Simulation summary

We ran PET-MAD-S 1.6 (machine-learned potential) on cubic LiCdF3 in Pm-3m and found that its VRH shear modulus G is 19.24 GPa, its E_Hill is 52.69 GPa, its elastic tensor component C11 is 139.1 GPa, its elastic tensor component C12 is 31.44 GPa, its elastic tensor component C44 is 8.01 GPa and its Hill-averaged Poisson ratio is 0.370.